{"formula": "a-InGaZnO4 model prepared by cooling at 3 K/ps", "case": "In atom (bonded to 6 O at 2.06 to 2.45 Å), pristine, quenched model 2", "xc": "r2SCAN meta-GGA", "remark": "such values missed their lab check, which had only other elements; a learned potential made the glass", "¹¹⁵In nuclear quadrupole coupling constant (C_Q) [MHz]": 225, "asymmetry parameter η of the electric field gradient tensor": 0.76}
{"formula": "aqueous cleavage of the Si-Si bond of SiH2(OH)-SiH2BH3⁻ (a cluster model of boron-doped silicon) by HF2⁻", "case": "with 3 extra explicit water molecules and 1 M etchant, via an associative route", "xc": "r2SCAN-D4/SMD//B3LYP-D4", "remark": "this method missed its lab check; no saddle was found, so a constrained structure stands in for it; continuum solvation is poor at so high a charge", "G(TS1) − G(separated reactants) for Si–F formation at 25 °C [kJ/mol]": 55.9}
{"formula": "F on O's site in amorphous Ga-Zn oxide (Ga:Zn = 1:5)", "case": "at an O site originally bonded to Ga at 1.80 Å, Ga at 1.82 Å, Zn at 1.96 Å", "xc": "DD-PBE0", "remark": "a learned potential made the glass; not checked against measurements; one site in one model; the ion has left its site, so it's more like an interstitial near a neutral vacancy; a lower form of another sort isn't counted", "(+/-) level's depth below the conduction band minimum [eV]": 0.36}
{"formula": "the Ti adatom on Si-terminated C54 TiSi2(111)", "case": "ideal cut, with a the shortest axis and c the longest", "xc": "PBEsol + transition-state theory with r2SCAN vibrations", "remark": "the same calculation in r2SCAN missed its lab check on pure metals' adatoms; a lower path may exist; uses lower magnetic states in which it wasn't relaxed; another, rearranged cut of this plane is lower; the path runs obliquely to this direction", "log10 of the defect diffusion coefficient in cm²/s at 300 °C perpendicular to [-110]": -16.3, "log10 of the surface mass-transport diffusivity δD (cm³/s) at 100 °C across [-110], stoichiometric crystal": -50.2, "log10 of the surface mass-transport diffusivity δD (cm³/s) at 300 °C across [-110], stoichiometric crystal": -36.0, "log10 of the surface mass-transport diffusivity δD (cm³/s) at 400 °C across [-110], stoichiometric crystal": -32.0}
{"formula": "C14 TiZn2", "sg": "P63/mmc", "xc": "RPBE//rev-vdW-DF2", "remark": "not checked against measurements", "formation enthalpy [eV/atom]": -0.2}
{"formula": "formation of Cl* and H* from HCl* on Si-terminated tetragonal MoSi2(112) precovered with 9.7 × 10¹⁴ F atoms/cm²", "case": "periodic surface cell of 1.24 square nanometres", "xc": "harmonic transition-state theory on optB88-vdW//rev-vdW-DF2", "remark": "the same calculation in rev-vdW-DF2 missed its lab check on clean surfaces' barriers; the surface itself rearranges; may include a further rebuilding of the surface", "log10 of the rate constant of the forward reaction in s⁻¹ at 200 °C": 6.0, "log10 of the rate constant of the forward reaction in s⁻¹ at 300 °C": 7.0, "log10 of the rate constant of the forward reaction in s⁻¹ at 400 °C": 7.7}
{"formula": "amorphous SiO2 surface carrying 4.1 × 10¹⁴ OH/cm²", "case": "band of the O-H stretch of OH bonded to Si (2 modes per cell) at the reacting site before the step O-H* + Si(nPr)(OMe)3 → O-Si(nPr)(OMe)2* + MeOH, slab model with a cell area of 1.5 nm²", "xc": "r2SCAN+rVV10", "remark": "not checked against measurements; one small patch, and a learned potential made the glass", "absolute IR intensity A per cell (E-field perpendicular to the surface) [km/mol]": 65}
{"formula": "SnS-type GeSe monolayer", "case": "+2% armchair strain, transverse lattice parameter fixed, optimized from a polar starting geometry", "xc": "r2SCAN+rVV10", "remark": "not checked against measurements", "σ_armchair (2D, tension positive) [N/m]": 0.32, "2D stress σ along the zigzag direction (σ > 0 for tension) [N/m]": 0.39}